1. dissociation of adsorbed CH3NH into adsorbed CH2NH and H on Ru(10-11): rev-vdW-DF2 C-H bond length in the transition state (breaking bond) 1.44 Å, imaginary frequency of the transition state (magnitude, rigid slab) 910 1/cm, total net Bader charge of the adsorbed species in the TS geometry -0.39 e, zero-point energy correction to the forward activation energy -0.16 eV